Ba4MgSi2N6 in No. 70, Mg vacancy defect by DD-RSH-CAM -> (0/1−) defect level above the top of the valence band 1.19 eV, (0/1−) defect level below the bottom of the conduction band 1.86 eV, (1−/2−) defect level above the top of the valence band 1.37 eV, (1−/2−) defect level below the bottom of the conduction band 1.68 eV
MgS in F-43m by r²SCAN -> first-neighbor distance r(Mg–S) 2.45 Å